DFT results

With r2SCAN ΔSCF on r2SCAN+rVV10 geometries, we obtain for a surface O atom (bonded to 2 Hf, and to Hf of the adsorbate; level with the adsorbate-free surface's top heavy atom; one of 2 alike) beside intact adsorbed Hf(NMe2)4 on clean monoclinic HfO2(001) slab (surface coverage 0.95 nm⁻²) (remark: its lab check passed, but had no case like this; the surface is metastable, as it has a lower form; partly dissociated, with a bond stretched by over 18%; includes a rearrangement of the slab) an E_B(O 1s) (adsorbate-free surface E_vac = 0, calibrated to one experimental line) of 535.61 eV, an O 1s chemical shift referenced to the substrate's own O 1s line of -0.43 eV, a ΔBE_initial(O 1s) vs. substrate peak of -0.42 eV and an O 1s final-state shift vs. the substrate line of -0.01 eV.